| formula | symmetry | method | remark | electron effective mass [mₑ] |
|---|---|---|---|---|
| monoclinic ordered AlAs₀.₇₅Sb₀.₂₅ | Cm | LDA | doubtful | 0.36 |